formula  space group  functional  DOS within ~0.2 eV of E$_F$ [states/eV per atom]  mean Fermi velocity ⟨v$_F$⟩ [10⁵ m/s]
Mo$_2$CSi  #166  r²SCAN+rVV10  0.694  4.212